Simulation summary

elementary step Al(CH₃)₂Cl* → Al(CH₃)₂* + Cl* over Al/Co-terminated CoAl(110) with 14.3 Al adatoms per nm², lateral cell area: 0.91 nm²
functional: harmonic transition-state theory on RPBE//rev-vdW-DF2
remark: it may split as it lands; further bonds break past the saddle
base-10 logarithm of the forward reaction rate constant in s⁻¹ at 200 °C: 11.1
base-10 logarithm of the forward reaction rate constant in s⁻¹ at 300 °C: 11.4
base-10 logarithm of the forward reaction rate constant in s⁻¹ at 400 °C: 11.7

ferroelectric LN, palladium interstitial
functional: DD-RSH-CAM
remark: the guest may have taken a host atom's site; this charge state isn't settled
nearest-neighbour distance dNN of Pd (neighbour: O), charge +5: 1.92 Å
nearest-neighbour distance dNN of Pd (neighbour: O), charge +4: 1.94 Å
nearest-neighbour distance dNN of Pd (neighbour: O), charge +2: 2.19 Å
nearest-neighbour distance dNN of Pd (neighbour: O), charge +1: 2.19 Å
nearest-neighbour distance dNN of Pd (neighbour: O), charge 0: 2.06 Å

nickel monosilicide (NiSi) (Pnma, #62), Br at a vacancy trap on the Si sublattice, Br coordination: 6 Ni + 2 Si, incl. E_f of the Si vacancy, μ_Br from Br₂(g), μ_Si from elemental Si
functional: RPBE on rescaled r2SCAN geometries
remark: not checked against measurements
dissolution energy neglecting zero-point vibrations: 3.31 eV
E_sol incl. r2SCAN ZPE: 3.33 eV

bare Ir(111), ordered monolayer of the phosphonic acid C12H27O3P (R-PO(OH)2 → RPO3* + H2, R = dodecyl), 4.49 molecules per nm², 2 per cell
functional: optB88-vdW on rev-vdW-DF2 geometries
remark: not checked against measurements; noisy by about 0.05 eV
bare-surface work function Φ0: 5.77 eV

θ-Al2O3 (C2/m), Hf on Al's site next to Mg on Al's site, charge +1, spin 1/2, on the Al site with 6 O at a mean 1.93 Å and the Al site with 6 O at a mean 1.93 Å, about C1 symmetry, nucleus: Al with 4 O at 1.73 to 1.83 Å, 1.83 Å from the atom with the most spin
functional: HSE06
remark: HSE06, which gave the structure, may spread the hole too far; the isotropic part lacks core polarization
smallest-magnitude principal component of A(²⁷Al): -19.6 MHz
intermediate-magnitude principal component of A(²⁷Al): -23.3 MHz
²⁷Al principal hyperfine constant Aii (largest in magnitude): -23.5 MHz

monoclinic zirconium oxide, complex of a carbon substitutional on oxygen and a magnesium substitutional on zirconium, charge -1, spin 1/2, on the O site with 3 Zr at a mean 2.09 Å, about C1 symmetry, nucleus: Zr with 6 O at 2.10 to 2.29 Å and 1 C at 2.38 Å, 2.38 Å from the atom with the most spin
functional: DD-PBE0 on HSE06 geometries
remark: this charge is never the stable one
CQ(⁹¹Zr): -47.2 MHz
spin density integrated over the atom's Voronoi cell: 0.088 electrons

wurtzite gallium(III) nitride (P6₃mc, #186), complex of a cadmium substitutional on gallium and a cadmium substitutional on gallium, charge -1, spin 1/2, about Cs symmetry, nucleus: Ga with 4 N at 1.89 to 1.95 Å, 1.89 Å from the atom with the most spin, mean of 2 alike
functional: PBEsol on HSE06 geometries
⁶⁹Ga quadrupole coupling constant: 8.14 MHz
spin density integrated over the atom's Voronoi cell: -0.001 electrons

copper dialuminide (CuAl₂) (I4/mcm, #140), lanthanum diffusion by exchange with a vacancy, substituting for Al, as a complex with a vacant Al site
functional: PBEsol on r2SCAN geometries
remark: not checked against measurements; an upper bound; activation energies built on it missed their lab check
migration barrier within the (110) plane: 2.21 eV
upper limit on the migration energy for diffusion in all three dimensions: 2.44 eV
maximum saddle-point energy of the dopant-moving jumps, with the lowest dopant–vacancy pair as zero: 1.73 eV

reaction Ti(CH3CH(CH3)O)4* → Ti(CH3CH(CH3)O)3* + CH3CH(CH3)O* on Si-terminated C54-TiSi2(111)
functional: harmonic transition-state theory on RPBE//rev-vdW-DF2
remark: the reactant is unbound in this method, so this means little
base-10 logarithm of the forward reaction rate constant in s⁻¹ at 200 °C: -0.9
base-10 logarithm of the forward reaction rate constant in s⁻¹ at 300 °C: 1.5
base-10 logarithm of the forward reaction rate constant in s⁻¹ at 400 °C: 3.1

the aqueous cleavage of the Si-O bond of SiF3-OZr(OH)3 (a cluster model of a silicate of Zr) by water (helped by H3PO4), 3 further explicit waters, etchant at 1 mol/L, associative path
functional: ωB97M-V/SMD//B3LYP-D4
remark: this method missed its lab check; the metal has fewer neighbors than in many solids, so may react far more easily than its film; the metal may hold too few waters; forms with a further bridge, which can be much lower, were left out
Δ‡G at 25 °C (greatest increase from the reactants or any preceding local minimum, counting those off the path): 42.7 kJ mol⁻¹
log10 of the Eyring rate constant per bond (s⁻¹) at 25 °C and 1 M etchant: 5.3

non-crystalline In-Zn oxide of metal composition In:Zn = 2:1, O atom (bonded to 4 In and 1 Zn; to 3 In and 1 Zn without the defect; 2.93 Å from the defect) at interstitial H (charge -1; as H on metal; nearest metals In at 1.8 Å, In at 1.9 Å, In at 3.0 Å, In at 3.4 Å and Zn at 3.7 Å)
functional: r2SCAN
remark: such values missed their lab check; a learned potential made the glass; usually not the lowest form at this charge; includes a lasting rearrangement of the glass
nuclear quadrupole coupling constant C_Q of ¹⁷O: 2.67 MHz
EFG asymmetry parameter η: 0.40

amorphous multicomponent oxide with In, Ga and Zn cations in a mole ratio of 3:2:1, O atom (bonded to 2 In and 2 Ga at 1.89 to 2.47 Å), pristine, quenched model 8
functional: HSE06 on r2SCAN geometries
remark: such values missed their lab check; a learned potential made the glass
nuclear quadrupole coupling constant C_Q of ¹⁷O: 4.09 MHz

monoclinic hafnium dioxide (P2₁/c, #14), complex of an indium substitutional on hafnium and a nitrogen substitutional on oxygen, charge -1, spin 1/2, on the O site with 3 Hf at a mean 2.08 Å, about C1 symmetry, nucleus: O with 3 Hf at 2.04 to 2.14 Å, 2.81 Å from the atom with the most spin
functional: DD-PBE0 on HSE06 geometries
remark: this charge is never the stable one
isotropic hyperfine interaction with the oxygen-17 nucleus: -8.45 MHz
¹⁷O anisotropic hfi parameter (A∥ − a)/2: -5.19 MHz
oxygen-17 quadrupole coupling constant (QCC): -0.66 MHz
spin density integrated over the atom's Voronoi cell: 0.031 electrons

ZB indium(III) phosphide, rhenium substitutional on indium, N↑ − N↓ equivalent to 2 μB at q = +2 and 1 μB at q = +1
functional: DD-r2SCAN
remark: such values missed their lab check
emission FWHM at 0 K for electron capture in charge state +2: 0.12 eV
emission linewidth at 0 K for hole capture by the +1 charge state: 0.12 eV

(101) surface of α-cristobalite SiO₂ with 4.9 Q³ silanols/nm², band of the Si-O stretch of OH bonded to Hf and Si (one mode per cell) at the reacting site after the step O-Hf(NEtMe)(OH)2* + H2O → O-Hf(OH)3* + HNEtMe (earlier: Hf(NEtMe)4 binds at O-H and loses NEtMe as HNEtMe, then H2O replaces the grafted group's NEtMe with OH, releasing HNEtMe (twice)), A_cell = 1.6 nm²
functional: r2SCAN+rVV10
remark: the product may have lower forms
mean length of the bonds involved in the stretch: 1.668 Å
axial component of the bond's Cartesian interatomic force constant: 19.9 eV/Å²

aqueous oxidation of the Ge-Ge bond of Ge(OGeH3)2(GeH3)-GeH3 (a cluster model of germanium under its native oxide) by HO2⁻, 3 extra explicit H2O, [etchant] = 1 M, multistep oxidation pathway
functional: ωB97M-V/SMD//B3LYP-D4
remark: this method missed its lab check; the vibrations don't confirm a saddle
ΔG‡(TS1) vs. separated reactants (Ge–O formation, 25 °C): 30.1 kJ mol⁻¹

amorphous multicomponent oxide with In, Ga and Zn cations in a mole ratio of 3:1:1, In atom (bonded to 5 O; 3.72 Å from the defect) at interstitial H (charge -1; as H on metal; nearest metals In at 1.8 Å, In at 2.0 Å, Ga at 3.2 Å, Zn at 3.3 Å and Ga at 3.5 Å)
functional: LAK on r2SCAN geometries
remark: such values missed their lab check, which had only other elements; a learned potential made the glass; usually not the lowest form at this charge
¹¹⁵In NQCC (C_Q): -232 MHz

amorphous In-Ga-Zn oxide (In:Ga:Zn = 1:4:1), O atom (neighbours Ga at 1.89 Å (which has 4 O), Ga at 1.90 Å (5 O), In at 2.18 Å (6 O)), defect-free, quenched sample 1, 1 eV broadening, energy scale calibrated to ZnO's measured peak
functional: LAK with a full core hole on r2SCAN geometries
remark: such values missed their lab check; a learned potential made the glass
E_onset (O K-edge, σ = 0.25 Mb): 532.88 eV
intensity-weighted mean energy of the O K-edge absorption (528–548 eV): 538.56 eV
photon energy of the 1st of 3 absorption maxima at the oxygen K edge: 534.8 eV
energy of the 2nd of 3 maxima in the oxygen K-edge X-ray absorption spectrum: 537.6 eV
oxygen K-edge NEXAFS peak position (3rd peak out of 3): 539.0 eV

non-crystalline Ga-Zn oxide of metal composition Ga:Zn = 5:1, O atom (bonded to 3 Ga; 2.61 Å from the defect) at interstitial H (charge -1; as H on metal; nearest metals Ga at 1.6 Å, Ga at 1.7 Å, Ga at 2.8 Å, Ga at 3.0 Å and Ga at 3.1 Å)
functional: r2SCAN
remark: such values missed their lab check; a learned potential made the glass; usually not the lowest form at this charge
nuclear quadrupole coupling constant C_Q of ¹⁷O: 5.64 MHz
EFG asymmetry parameter η: 0.71

non-crystalline In-Ga oxide of metal composition In:Ga = 2:1, O atom (bonded to 3 In and 1 Ga at 1.84 to 2.34 Å), pristine, quenched model 5
functional: r2SCAN
remark: such values missed their lab check; a learned potential made the glass
nuclear quadrupole coupling constant C_Q of ¹⁷O: 2.39 MHz
EFG asymmetry parameter η: 0.84

SiC (F-43m), in shear on (001) along [110], other stresses relaxed
functional: RPBE
Cauchy shear stress at 21% shear strain: 41.2 GPa
Cauchy shear stress at 24.5% shear strain: 44.4 GPa
Cauchy shear stress at 26.7% shear strain: 45.0 GPa
Cauchy shear stress at 28% shear strain: 44.9 GPa
Cauchy shear stress at 28.9% shear strain: 44.4 GPa
Cauchy shear stress at 29.8% shear strain: 43.1 GPa

TeO₂ glass, reaction Te-O + HF → Te-F + H-O of one molecule with one Te-O bond, once the molecule has reacted with one 1.89 Å bond between the attacked Te (bonded to 4 O) and the leaving O (bonded to 2 Te, bond angle 107°), selected for its low transition state
functional: r2SCAN+rVV10
remark: a learned potential made the glass
q_Bader(attacked Te): 2.43 e
partial charge (Bader) on the leaving O: -1.26 e
Bader charge of the molecule-derived F: -0.74 e
transferred-H Bader charge: 0.66 e

rutile GeO₂ (P42/mnm) with a 2.08% F fraction on the O sublattice (1.5×10²¹ cm⁻³), without spin-orbit coupling, periodic arrangement of neutral dopant atoms, undoped bulk r2SCAN cell dimensions
functional: TASK on r2SCAN geometries
remark: the same calculation in HSE06 missed its lab check
EF − EV: 4.501 eV
increase in the optical gap ΔEg,opt: 1.358 eV
electron optical mass: 0.507 m_0
ωp (unscreened): 2.01 eV

amorphous In-Ga-Zn oxide (In:Ga:Zn = 5:1:3), In atom (bonded to 6 O; to 5 O without the defect; 2.70 Å from the defect) at interstitial H (charge -1; as a hydroxyl; nearest metals Zn at 2.4 Å, Zn at 2.5 Å, In at 2.7 Å, In at 3.0 Å and Zn at 3.1 Å)
functional: HSE06 on r2SCAN geometries
remark: such values missed their lab check, which had only other elements; a learned potential made the glass; it may ionize in a larger cell; metals trap two of the electrons, and in HSE06 such forms are almost never as stable as charge +1
¹¹⁵In NQCC (C_Q): -116 MHz

the aqueous cleavage of the Y-O bond of Y(OH)F(H2O)-OY(OH)2(H2O) (a cluster model of Y2O3) by H2O2 (keeping its O-O bond), 3 further explicit waters, etchant at 1 mol/L, a path on which the metal first binds the new group
functional: LC-ωPBE-D3(BJ)/SMD//B3LYP-D4
remark: this method missed its lab check; the change with temperature is unreliable; the metal has fewer neighbors than in many solids, so may react far more easily than its film; the metal may hold too few waters; ωB97M-V's barriers on metals are below measured ones; forms with a further bridge, which can be much lower, were left out
log10 of the Eyring rate constant per bond (s⁻¹) at 80 °C and 1 M etchant: 7.0

polar orthorhombic (Pca21) Hf0.5Zr0.5O2 with N on 3.12% of the anion sites and compensating vacancies on 1.56% of the O sites, (001) film at 0% biaxial strain, one quasi-random Hf16Zr16O61N2 cell, uniform polarization reversal through the tetragonal structure
functional: r2SCAN
remark: the same calculation in r2SCAN+rVV10 missed its lab check; the tetragonal structure is distorted; real films switch at far lower fields
Ec,int from the path's maximum slope, forward direction: 13.6 MV/cm
intrinsic switching field from the maximum slope of the energy path, backward: 10.1 MV/cm

clean Mo(110), band of the symmetric Mo-C stretch of C bonded to three Mo, O and W (mixed with the symmetric Mo-O stretch of O bonded to C and three Mo; the lower in wavenumber of 2 such; one mode per cell) at the reacting site after the step W(CO)6 → W(CO)5* + CO*, A_cell = 1.1 nm²
functional: PBEsol
remark: the product may have lower forms
mean length of the bonds involved in the stretch: 2.301 Å

heavily doped InGaZnO₄ (R3m) in which 1.4×10²¹ boron atoms per cm³ replace 11.1% of the gallium atoms, periodically doped crystal, Ga and Zn segregated by layer, neutral dopants in a Cs configuration, cell held at the pristine r2SCAN size and shape, no spin-orbit interaction
functional: r2SCAN
remark: not checked against measurements; another form is close in energy, and other methods may prefer it; the valence band edge is ill-defined
calculated average position of the impurity-derived gap band with respect to the valence band top: 0.20 eV
calculated lower edge of the impurity band (IB) in the bandgap relative to EV: 0.11 eV
calculated upper edge of the dopant-induced band in the gap with respect to the valence-band maximum: 0.30 eV
in-gap impurity band filling: 100 %
percentage boron character of the dopant-induced band in the gap: 0.0 %
weight on the first coordination shell of B of the impurity band (IB) within the bandgap: 30 %

H_O in a-InGaSnZnO (In:Ga:Sn:Zn = 2:1:1:2), average over sites, Fermi energy at the conduction band bottom, with respect to ½O₂ and ½H₂
functional: HSE06 (relaxed in HSE06)
remark: a learned potential made the glass; not checked against measurements
defect formation energy, q = +1: 2.99 eV

Mg substituting for Al at the Σ5 (310)[001] symmetric tilt grain boundary in CsCl-type IrAl, substituting for Al 2.0 Å from the boundary plane, one solute atom per 0.85 nm²
functional: r2SCAN
remark: not checked against measurements
segregation energy relative to a substitutional site in bulk IrAl (negative = favorable segregation): 0.36 eV

subsurface interstitial H under the Si/Ti-terminated TiSi(210) surface, axes b < c < a, 1.0 H atoms/nm², most stable site up to 2.15 Å deep
functional: BEEF-vdW on rescaled rev-vdW-DF2 geometries
remark: the same calculation in rev-vdW-DF2 missed its lab check on pure metals
dissolution energy of hydrogen (reference: 0.5 H₂ gas, negative means exothermic): 0.05 eV
ΔE relative to on-surface H: 0.14 eV

the reaction Co(Me-amd)2* → Co(CH3NC(CH2)NCH3)(Me-amd)* + H* on Si-terminated CoSi2(111) precovered with 8.1 H per nm², 1.49 nm² cell, Me-amd: N,N'-dimethylacetamidinate
functional: harmonic transition-state theory on r2SCAN+rVV10//rev-vdW-DF2
remark: the same calculation in rev-vdW-DF2 missed its lab check on clean surfaces' barriers; it may split as it lands; the layer has a lower arrangement that the search missed; may be too fast, as any rise to the separated fragments isn't counted; may be bound too weakly, as this method favours another spin
base-10 logarithm of the forward reaction rate constant in s⁻¹ at 200 °C: -2.1
base-10 logarithm of the forward reaction rate constant in s⁻¹ at 300 °C: 0.3
base-10 logarithm of the forward reaction rate constant in s⁻¹ at 400 °C: 2.0